## amorphous Ga-Zn oxide (Ga:Zn = 5:1), Ga atom (bonded to 5 O; 3.23 Å from the defect) at interstitial H (charge -1; as a hydroxyl; nearest metals Ga at 2.4 Å, Ga at 2.5 Å, Ga at 2.9 Å, Ga at 3.0 Å and Ga at 3.2 Å)
DFT (r2SCAN) results
remark: such values missed their lab check; a learned potential made the glass; metals trap two of the electrons; includes a lasting rearrangement of the glass
⁷¹Ga quadrupolar coupling constant C_Q: 20.3 MHz
quadrupole asymmetry parameter η: 0.57

## TaSi2 in P6222, interstitial P, most stable site, P next to 4 Si and 4 Ta
DFT (r2SCAN) results
smallest ħω of the three localized P modes in a rigid host lattice: 42 meV
P vibrational energy ħω (middle of three modes, frozen host lattice): 47 meV
highest vibrational mode energy ħω of P (host atoms fixed): 49 meV

## HfO2 on (001)-oriented Si, O vacancy (charge +2; 6.6 Å into the amorphous HfO2 from the interface; nearest its centre are O at 1.9 Å, Hf at 2.1 Å and Hf at 2.4 Å) in a stack
PBEsol on HSE06 geometries results
remark: atoms' shifts narrowly missed their lab check; one small model of the interface
change in initial-state O 1s binding energy caused by the defect at one atom 1.9 Å from its centre: 0.70 eV
change in initial-state Hf 4f binding energy caused by the defect at one atom 2.1 Å from its centre: 0.62 eV
change in initial-state Hf 4f binding energy caused by the defect at one atom 2.4 Å from its centre: 0.14 eV
initial-state O 1s core-level shift (CLS) in binding energy due to the defect for a single atom at 2.5 Å from its centre (lower in value of 2 inequivalent sites there): 0.23 eV
defect-induced O 1s BE shift without final-state effects (one atom 2.5 Å from the defect center, higher signed value of the 2 site types there): 0.41 eV
change in initial-state O 1s binding energy caused by the defect at one atom 2.8 Å from its centre: 0.34 eV

## aqueous conversion of [Cr(CH3N5)(OH)2(H2O)3]⁺ (octahedral, quartet, ligand bound by 1 ring N, protonated at ring N) to [Cr(CH2N5)(OH)(H2O)4]⁺ (octahedral, quartet, ligand bound by 1 ring N), balanced by liquid water; ligand, in any protonation state: 5-aminotetrazolate
ωB97M-V/SMD//B3LYP-D4 with no outer waters results
remark: not checked against measurements
ΔG° at 25 °C: 9.9 kJ/mol

## IrSi in Pnma, Zn substituting for Si (ZnSi)
DFT (r2SCAN) results
Bader charge on Zn: 0.50 e
magnetic moment on the Zn atom: 0 μ_B
trace of the relaxation volume tensor: 1.7 Å³
nearest Zn–Ir separation: 2.52 Å
nearest Zn–Si separation: 2.70 Å

## clean Pt(111), C atom (in C2H6N; bonded to 3 H and N; one of 2 alike) of the adsorbed product of the step Ti(NMe2)4 → Ti(NMe2)3* + NMe2*, coverage 0.94 × 10¹⁴ cm⁻²
r2SCAN+rVV10 results
remark: the program warned about the relaxation's electronic state; the product may have lower forms
C-H bond distance: 1.10 Å
C-N bond distance: 1.47 Å
height above the topmost non-hydrogen atom of the adsorbate-free surface: 2.7 Å

## clean Rh(111), ordered monolayer of the amine C6H7N (R-NH2 → RNH2*, R = phenyl), 4.6 × 10¹⁴ molecules/cm², 2 per cell
r2SCAN+rVV10 on rev-vdW-DF2 geometries results
remark: not checked against measurements; not every molecule is bonded to the surface
grafting energy per molecule from the vapour onto the ungrafted surface (favourable when negative): -1.26 eV

## Ir(111) with fcc-site O at one-quarter-monolayer coverage in a (2×2) arrangement, band of the skeletal bend at C bonded to three C and Ru (mixed with the skeletal bend at CH2 bonded to two C; the highest in wavenumber of 4 such; one mode per cell) at the reacting site after the step Ru(EtCp)2 → C14H17Ru* + H* (Ru(EtCp)2 dissociates at a C-H bond of an ethyl's CH3), slab model with a cell area of 1.0 nm²
r2SCAN+rVV10 results
remark: the product may have lower forms
portion of the band attributable to the stated motion: 31 %

## amorphous indium gallium zinc oxide with an atomic ratio of In:Ga:Zn = 2:3:1, O atom (bonded to 2 In and 2 Ga; 3.83 Å from the defect) at interstitial H (charge +1; as a hydroxyl; nearest metals Ga at 2.4 Å, Ga at 2.6 Å, In at 2.7 Å, Ga at 2.8 Å and Ga at 3.0 Å)
DFT (r2SCAN) results
remark: such values missed their lab check; a learned potential made the glass
¹⁷O quadrupolar coupling constant C_Q: 2.80 MHz
quadrupole asymmetry parameter η: 0.83

## ZnSnO3 (amorphous), reaction Zn-O + HF → Zn-F + H-O of one molecule with one Zn-O bond, for a single typical 2.09 Å bond, target Zn 5-fold coordinated by O, leaving O attached to 2 Sn and 1 Zn at 97° and 122° to the bond
r2SCAN+rVV10 results
remark: a learned potential made the glass; other bonds change too; the molecule falls apart with no barrier; the attacked bond doesn't fully break; includes a lasting rearrangement of the glass
zero-point contribution to the energy of reaction (referenced to the isolated molecule and pristine glass): 0.12 eV

## amorphous indium gallium zinc oxide with an atomic ratio of In:Ga:Zn = 1:1:2, O atom (neighbours Zn at 1.89 Å (which has 4 O), Zn at 1.96 Å (4 O), In at 2.14 Å (5 O); 2.31 Å from the defect) at an O vacancy (charge +2; the missing O was bonded to 2 In and 2 Zn; nearest metals Zn at 2.3 Å, In at 2.3 Å, In at 2.3 Å, Zn at 2.8 Å and Zn at 3.2 Å), 1 eV broadening applied, energy calibrant: measured ZnO peak
LAK with a full core hole on r2SCAN geometries results
remark: not checked against measurements; a learned potential made the glass
O K-edge XAS peak cross-section (1st of 4 peaks): 0.96 Mb
O K-edge XAS intensity at the top of peak 2 of 4 (as a cross section): 0.72 Mb
photoabsorption cross-section σ at the 3rd of 4 O K-edge peaks: 0.46 Mb
maximum cross-section of the 4th of 4 peaks in the O K-edge absorption spectrum: 0.54 Mb

## saddle point for the gas-phase BCl2CH3 + HCl → BCl3 + CH4 protonolysis reaction, on the S = 0 spin surface
ωB97X-D3(BJ) results
d(H–C) of the forming bond: 1.40 Å
MBO(H···C) for the bond being formed: 0.31